Simulation summary

Ca4PbTe5 (I4/mmm, tetragonal), applied [100]–[001] shear of +5.4%; HSE06; calculated lowest direct band-gap energy E_dir: 1.692 eV; total energy per atom referenced to zero strain: 5.326 meV per atom; shearing stress: 0.959 GPa
Mg2V2O7 (C2/m, monoclinic), -1.5% biaxial (100) strain at constant perpendicular cell length; EV93; calculated lowest direct band-gap energy E_dir: 2.927 eV
RbK2InCl4 (P2/m, monoclinic); DD-RSH-CAM; calculated lowest direct band-gap energy E_dir: 6.020 eV
Rb2HOCl (P2_1/m, monoclinic); LDA; calculated lowest direct band-gap energy E_dir: 3.362 eV
MgCd3SeTe3 (Pmm2, orthorhombic); HSE06; calculated lowest direct band-gap energy E_dir: 1.737 eV
InGa2P2As (Imm2, orthorhombic); HSE06; calculated lowest direct band-gap energy E_dir: 1.531 eV
chalcopyrite CuAlTe2, +3% biaxial (100) strain at constant perpendicular cell length; r2SCAN0; calculated lowest direct band-gap energy E_dir: 2.899 eV; total energy per atom referenced to zero strain: 17.14 meV per atom; mean in-plane stress σ_∥ (positive = tensile): 3.256 GPa; vs measured: unstrained CuAlTe2 (I-42d): band gap = 2.06 eV
Ir4Bi4Se3S (R3, rhombohedral); HSE06; calculated lowest direct band-gap energy E_dir: 1.654 eV